Compound	System	Functional	Remark	Franck–Condon relaxation energy in charge state -1 after a vertical transition from charge state -2 [eV]	HR factor, q = -1, starting at the q = -2 geometry	Energy of the effective phonon mode at charge -1, 1D configuration coordinate for the -1/-2 transition [meV]	Franck–Condon relaxation energy in charge state -2 after a vertical transition from charge state -1 [eV]	HR factor, q = -2, starting at the q = -1 geometry	Energy of the effective phonon mode at charge -2, 1D configuration coordinate for the -1/-2 transition [meV]
monoclinic hafnia	nitrogen–titanium complex (N_i–Ti_Hf), net magnetization 0 μB (q = -1), 1 μB (q = -2), metastable geometry for q = -1	DD-r²SCAN	one charge is never the lowest (negative U); such values missed their lab check	0.96	17	49	1.00	19	47